Simulation summary

With PBEsol+DMFT, we obtain for NbRuCoAl (Pmmm) a largest long-lived d-shell local moment in the paramagnetic state of 0.486 Bohr magnetons, a largest unscreened (instantaneous) d-shell local moment of 1.708 Bohr magnetons and a QP mass enhancement of 1.600.
Calculations on Pb2NiO3F (P4/nmm) with DFT-LDA yield a net spin moment of 0.0 μB per atom.
With HSE06+D3, we obtain for C$_2$H$_8$FN$_4$O$_4$P (Cc) a theoretical bandgap of 6.7 eV.
Calculations on Al$_3$Rh (P6$_3$/mmc) with PET-MAD-S 1.6 (machine-learned potential) yield a volume per atom of 15 Å3/atom.
Calculations on Na2AlH5 (P4/mmm) with PET-OMAD-S (machine-learned potential) yield an enthalpy of formation of -0.2 eV/atom.
Calculations on Ir3GaC (Pm-3m) with AM05 yield an enthalpy of formation of 0.3 eV/atom.
Calculations on Ta$_5$MgO$_{12}$ (C2) with r²SCAN+D3(BJ)-ATM (remark: doubtful: it includes the strain energy of another functional's geometry) yield an enthalpy of formation of -2.8 eV/atom.
Calculations on PbZnNaSb (F$\bar{4}$3m) with hybrid DFT (HSE06) (remark: doubtful: it includes the strain energy of another functional's geometry) yield an enthalpy of formation of 0.0 eV/atom.